Simulation summary

1. TaS2 (tantalum(IV) sulfide) in #166: r²SCAN-L DOS near EF (about ±0.4 eV) 0.480 states/eV per atom